Calculated properties

* AsIn5Sb4 (R3m): AM05 density of states within about 0.4 eV of the Fermi energy 0.047 states/eV per atom